Formula, System, Functional, Remark, "Gibbs energy of the second transition state relative to the separated reactants (Si-O breaks and H transfer, 25 °C) [kJ/mol]"
aqueous cleavage of the Si-O bond of SiH(SiH3)2-OH (a cluster model of silicon) by water (helped by H3PO4), "3 extra explicit H2O, [etchant] = 1 M, associative pathway", ωB97M-V/SMD//B3LYP-D4, "this method missed its lab check; in ωB97M-V/SMD it lies below a neighboring minimum, so is no barrier from that side", 58.3